Simulation summary

Task: estimate the ωB97M-V/C-PCM//B3LYP-D4 result for the aqueous oxidation of the Si-H bond of SiH(NH2)2-H (a cluster model of hydrogen-rich nitride or polysilazane) by H2O2 (3 further explicit waters, etchant at 1 mol/L, multistep oxidation) (remark: this method missed its lab check).
Answer: relative Gibbs energy of the pre-reactive complex (25 °C, separated reactants as zero) 22.5 kJ mol⁻¹, ΔG‡(TS1) relative to separated reactants (Si–O formation + 2 H transfers, 25 °C) 69.6 kJ mol⁻¹, G_rel of the 1st intermediate (adduct, T = 25 °C, referenced to separated reactants) 59.3 kJ mol⁻¹, ΔG of the second intermediate vs. separated reactants (adduct, 25 °C) -9.3 kJ mol⁻¹, G(TS3) − ΣG(isolated reactants) for Si–O bond making with H transfer at 25 °C 53.0 kJ mol⁻¹ and Gibbs free energy of the third intermediate (adduct) relative to the separated reactants at 25 °C 31.7 kJ mol⁻¹

Task: estimate the PBE0-D3(BJ)/SMD//B3LYP-D4 result for the aqueous cleavage of the Zr-O bond of Zr(OH)3-OZr(OH)3 (a cluster model of ZrO2) by HF2⁻ (3 further explicit waters, etchant at 1 mol/L, a path on which the metal first binds the new group) (remark: this method missed its lab check; includes the metal's uptake of water; the metal may hold too few waters; forms with a further bridge, which can be much lower, were left out).
Answer: relative Gibbs energy of the pre-reactive complex (25 °C, separated reactants as zero) -38.1 kJ mol⁻¹, free energy of the Zr–F bond-forming transition state TS1 relative to the isolated reactants at 25 °C -16.8 kJ mol⁻¹, ΔG(INT1) at 25 °C relative to separated reactants (scissile bond intact, incoming non-water ligand coordinated to the metal) -83.1 kJ mol⁻¹, G_rel(TS2) at 25 °C (Zr–F bond making, isolated reactants = 0) -48.2 kJ mol⁻¹, relative free energy of the bond-intact second intermediate bearing a new non-aqua ligand on the metal (25 °C, sum of isolated reactants set to zero) -118.4 kJ mol⁻¹ and Gibbs energy of the third transition state relative to the separated reactants (Zr-O forms and Zr-O breaks, 25 °C) -70.6 kJ/mol

Q: What does r²SCAN-D4/SMD//B3LYP-D4 give for the hydrolysis of the Si–Br bond in Si(SiH₃)₃–Br (a cluster model of halogen-etched silicon) in aqueous solution (model with 6 extra explicit waters, reacting associatively in pure water) (remark: this method missed its lab check)?
A: The relative Gibbs energy of the pre-reactive complex (25 °C, separated reactants as zero) is 27.3 kJ mol⁻¹, the ΔG_IM relative to the sum of the isolated reactants (adduct intermediate, T = 25 °C) is 8.0 kJ mol⁻¹, the G_rel of transition state 2 (H transfer and Si–Br bond rupture, 25 °C, zero at the isolated reactants) is 5.3 kJ mol⁻¹ and the G_rel of the product complex (25 °C, reference: infinitely separated reactants) is -20.1 kJ mol⁻¹.

Q: What does LC-ωPBE-D3(BJ)/SMD//B3LYP-D4 give for the aqueous cleavage of the Ge-Si bond of Ge(OH)2-Si on an edge of a ten-atom cage cut from silicon and capped with H, as on a (100) face, with Si elsewhere (a cluster model of SiGe) by OH⁻ (3 extra explicit H2O, [etchant] = 1 M, associative pathway) (remark: this method missed its lab check)?
A: The relative Gibbs energy of the pre-reactive complex (25 °C, separated reactants as zero) is 2.1 kJ mol⁻¹, the free energy of the Ge–O bond-forming transition state TS1 relative to the isolated reactants at 25 °C is 38.3 kJ mol⁻¹, the G_rel of the 1st intermediate (adduct, T = 25 °C, referenced to separated reactants) is 32.3 kJ mol⁻¹, the Gibbs free energy change at 25 °C from the separated reactants to the second intermediate, with the bond broken and a new group bonded to the central atom is 59.7 kJ mol⁻¹, the ΔG‡ for H transfer via TS3 measured from the separated reactants at 25 °C is 83.1 kJ mol⁻¹ and the G_rel of the product complex (25 °C, reference: infinitely separated reactants) is 11.8 kJ mol⁻¹.

Q: What does ωB97M-V/SMD//B3LYP-D4 give for the cleavage of the In–N bond by aqueous F⁻ in the InCl₂(H₂O)-NHIn(OH)₂(H₂O) cluster model of InN (3 additional explicit H₂O, etchant at 1 mol L⁻¹, path starting with binding of the new group at the metal center) (remark: this method missed its lab check; includes the metal's uptake of water; the metal may hold too few waters; forms with a further bridge, which can be much lower, were left out)?
A: The relative Gibbs energy of the pre-reactive complex (25 °C, separated reactants as zero) is -28.1 kJ mol⁻¹, the free energy of the In–F bond-forming transition state TS1 relative to the isolated reactants at 25 °C is -1.1 kJ mol⁻¹, the intermediate free energy referenced to the free reactants (bond not yet broken, entering group other than water bonded to the metal, 25 °C) is -36.7 kJ mol⁻¹, the relative free energy of TS2 at 25 °C (In-N cleavage, separated reactants taken as zero) is 33.8 kJ mol⁻¹ and the G_rel of the product complex (25 °C, reference: infinitely separated reactants) is -45.3 kJ mol⁻¹.

Task: estimate the PBE0-D3(BJ)/SMD//B3LYP-D4 result for the aqueous oxidation of the Ge-Ge bond of Ge(OGeH3)(GeH3)2-GeH3 (a cluster model of germanium under its native oxide) by H2O2 (concerted oxidation with 3 additional explicit waters, etchant concentration 1 mol L⁻¹) (remark: this method missed its lab check).
Answer: relative Gibbs energy of the pre-reactive complex (25 °C, separated reactants as zero) 15.9 kJ mol⁻¹, Gibbs energy barrier ΔG‡ from separated reactants, Ge-Ge and O-O rupture with 2 Ge-O bonds formed, 25 °C 141.1 kJ mol⁻¹ and G_rel of the product complex (25 °C, reference: infinitely separated reactants) -336.1 kJ mol⁻¹

Q: What does r²SCAN-D4/SMD//B3LYP-D4 give for the aqueous reaction Si(NH₂)₂(OH)-NH₂ + H₃PO₄ + H₃O⁺ (Si–N cleavage, silicon nitride cluster model) (3 extra explicit H2O, [preassociated etchant] = 1 M, associative mechanism) (remark: this method missed its lab check)?
A: The relative Gibbs energy of the pre-reactive complex (25 °C, separated reactants as zero) is -45.8 kJ mol⁻¹, the G_rel of the 1st intermediate (adduct, T = 25 °C, referenced to separated reactants) is -110.4 kJ mol⁻¹, the TS2 free energy referenced to the free reactants (H-transfer step, T = 25 °C) is -102.5 kJ mol⁻¹, the ΔG of the second intermediate vs. separated reactants (adduct, 25 °C) is -110.2 kJ mol⁻¹, the relative Gibbs energy of the third transition state (Si-O bond formation, 25 °C, separated reactants = 0) is -75.6 kJ mol⁻¹ and the Gibbs free energy of the third intermediate (adduct) relative to the separated reactants at 25 °C is -127.0 kJ mol⁻¹.

Task: estimate the LC-ωPBE-D3(BJ)/SMD//B3LYP-D4 result for Si–O bond hydrolysis of Si(OH)₃-OH in water (model with 6 extra explicit waters, reacting associatively in pure water) (remark: this method missed its lab check).
Answer: relative Gibbs energy of the pre-reactive complex (25 °C, separated reactants as zero) 8.6 kJ mol⁻¹, G_rel of the 1st intermediate (adduct, T = 25 °C, referenced to separated reactants) 72.1 kJ mol⁻¹, TS2 free energy vs. free reactants (2 H transfers, 25 °C) 75.1 kJ mol⁻¹, ΔG of the second intermediate vs. separated reactants (adduct, 25 °C) 56.9 kJ mol⁻¹, Gibbs free energy of TS3 (Si-O bond cleavage) relative to the separated reactants at 25 °C 57.8 kJ mol⁻¹ and G_rel of the product complex (25 °C, reference: infinitely separated reactants) 12.6 kJ mol⁻¹

Task: estimate the r²SCAN-D4/SMD//B3LYP-D4 result for acidic hydrolytic cleavage of the Zr-O bond joining ZrF₃ and OSi(OH)₃ by H₃O⁺ in aqueous solution, as a cluster model of zirconium silicate (3 more waters included explicitly, 1 mol dm⁻³ etchant, proceeds by hydrolysis) (remark: this method missed its lab check; includes the metal's uptake of water; the metal may hold too few waters; forms with a further bridge, which can be much lower, were left out).
Answer: relative Gibbs energy of the pre-reactive complex (25 °C, separated reactants as zero) -41.4 kJ mol⁻¹, transition-state Gibbs energy with respect to the separated reactants (Zr–O scission, 25 °C) -28.0 kJ mol⁻¹ and G_rel of the product complex (25 °C, reference: infinitely separated reactants) -47.0 kJ mol⁻¹

Q: What does ωB97M-V/SMD//B3LYP-D4 give for Si nitride Si-N scission by HF (SiF₃-NHSiF₃ cluster, aqueous phase) (3 extra explicit H2O, [etchant] = 1 M, associative pathway) (remark: this method missed its lab check)?
A: The relative Gibbs energy of the pre-reactive complex (25 °C, separated reactants as zero) is 19.1 kJ mol⁻¹, the ΔG‡(TS1) relative to separated reactants (Si–F formation + 2 H transfers, 25 °C) is 24.0 kJ mol⁻¹, the G_rel of the 1st intermediate (adduct, T = 25 °C, referenced to separated reactants) is -23.4 kJ mol⁻¹, the G_rel(TS2) at 25 °C (Si–O bond making, isolated reactants = 0) is 5.8 kJ mol⁻¹, the ΔG of the second intermediate vs. separated reactants (adduct, 25 °C) is 3.5 kJ mol⁻¹ and the Gibbs free energy of the third intermediate (adduct) relative to the separated reactants at 25 °C is -41.2 kJ mol⁻¹.

Q: What does r²SCAN-D4/SMD//B3LYP-D4 give for NH₃-mediated hydrolytic Ge–Ge scission of GeH(GeH₃)₂-GeH₃, a cluster model for germanium, in water (3 extra explicit H2O, [etchant] = 1 M, direct route, no adduct) (remark: this method missed its lab check)?
A: The relative Gibbs energy of the pre-reactive complex (25 °C, separated reactants as zero) is 26.3 kJ mol⁻¹, the Gibbs free energy change from the separated reactants to the bond-cleaved intermediate bearing a new group on the central atom at 25 °C is 116.8 kJ mol⁻¹, the TS2 free energy referenced to the free reactants (H-transfer step, T = 25 °C) is 124.4 kJ mol⁻¹ and the G_rel of the product complex (25 °C, reference: infinitely separated reactants) is 49.2 kJ mol⁻¹.

Q: What does LC-ωPBE-D3(BJ)/SMD//B3LYP-D4 give for the aqueous cleavage of the Si-O bond of SiF3-OH by water (helped by H3PO4) (3 further explicit waters, etchant at 1 mol/L, associative path) (remark: this method missed its lab check)?
A: The relative Gibbs energy of the pre-reactive complex (25 °C, separated reactants as zero) is 7.6 kJ mol⁻¹, the free energy of the Si–O bond-forming transition state TS1 relative to the isolated reactants at 25 °C is 40.8 kJ mol⁻¹, the G_rel of the 1st intermediate (adduct, T = 25 °C, referenced to separated reactants) is 15.4 kJ mol⁻¹, the TS2 free energy vs. free reactants (2 H transfers, 25 °C) is 18.0 kJ mol⁻¹, the ΔG of the second intermediate vs. separated reactants (adduct, 25 °C) is 6.7 kJ mol⁻¹ and the Gibbs free energy of the third intermediate (adduct) relative to the separated reactants at 25 °C is 13.2 kJ mol⁻¹.

Q: What does ωB97M-V/SMD//B3LYP-D4 give for reaction of aqueous OH⁻ with the SiF₃–SbH₂ cluster (Sb-doped Si model) breaking the Si–Sb bond (3 extra explicit H2O, [etchant] = 1 M, associative pathway) (remark: this method missed its lab check)?
A: The relative Gibbs energy of the pre-reactive complex (25 °C, separated reactants as zero) is 34.6 kJ mol⁻¹, the G_rel of the 1st intermediate (adduct, T = 25 °C, referenced to separated reactants) is -64.4 kJ mol⁻¹, the relative free energy of TS2 at 25 °C (Si-Sb cleavage, separated reactants taken as zero) is -33.9 kJ mol⁻¹, the Gibbs free energy change at 25 °C from the separated reactants to the second intermediate, with the bond broken and a new group bonded to the central atom is -53.7 kJ mol⁻¹, the Gibbs free energy change ΔG from the free reactants to the 3rd intermediate (bond broken, central atom bearing a new group) at 25 °C is -36.3 kJ mol⁻¹ and the fourth transition-state free energy with respect to infinitely separated reactants (hydrogen transfer, 25 °C) is -25.6 kJ mol⁻¹.

Task: estimate the ωB97M-V/C-PCM//B3LYP-D4 result for Si-C bond rupture in the Si(OH)₃-CF₃ model cluster by acid hydrolysis with H₃O⁺(aq), representing a pristine or plasma-processed low-k film (3 extra explicit H2O, [etchant] = 1 M, associative pathway) (remark: this method missed its lab check; probably too high, as the hydronium must stay beside the bond).
Answer: relative Gibbs energy of the pre-reactive complex (25 °C, separated reactants as zero) 38.1 kJ mol⁻¹, activation free energy ΔG‡ from the isolated reactants to TS1 at 25 °C (H transfer with formation of the Si-O bond) 113.6 kJ mol⁻¹, ΔG_IM relative to the sum of the isolated reactants (adduct intermediate, T = 25 °C) 106.4 kJ mol⁻¹, second transition-state free energy at 25 °C for silicon–carbon bond cleavage with 2 hydrogen transfers, referenced to infinitely separated reactants 168.8 kJ mol⁻¹ and G_rel of the product complex (25 °C, reference: infinitely separated reactants) -56.8 kJ mol⁻¹

Q: What does ωB97M-V/C-PCM//B3LYP-D4 give for the aqueous Si-Si cleavage reaction between HF and the SiH₂(SiH₃)-SiH₃ cluster model of silicon (6 extra explicit H2O, [etchant] = 1 M, associative pathway) (remark: this method missed its lab check)?
A: The relative Gibbs energy of the pre-reactive complex (25 °C, separated reactants as zero) is 38.2 kJ mol⁻¹, the ΔG‡(TS1) relative to separated reactants (Si–F formation + 2 H transfers, 25 °C) is 99.6 kJ mol⁻¹, the ΔG_IM relative to the sum of the isolated reactants (adduct intermediate, T = 25 °C) is 89.7 kJ mol⁻¹, the free energy of the second transition state (Si–Si bond breaking with hydrogen transfer) with respect to the isolated reactants at 25 °C is 113.6 kJ mol⁻¹ and the G_rel of the product complex (25 °C, reference: infinitely separated reactants) is -46.8 kJ mol⁻¹.

Q: What does r²SCAN-D4/SMD//B3LYP-D4 give for neutral hydrolysis of the Nb–N bond of NbO(OH)₂-NHNbO(OH)₂ (a model cluster for the oxidized niobium nitride surface) in water (extra explicit H2O: 3, medium: pure water, reaction: hydrolysis) (remark: this method missed its lab check; includes the metal's uptake of water; the metal may hold too few waters; forms with a further bridge, which can be much lower, were left out)?
A: The relative Gibbs energy of the pre-reactive complex (25 °C, separated reactants as zero) is -80.8 kJ mol⁻¹, the transition-state Gibbs energy with respect to the separated reactants (Nb–N scission, 25 °C) is -52.2 kJ mol⁻¹ and the G_rel of the product complex (25 °C, reference: infinitely separated reactants) is -131.4 kJ mol⁻¹.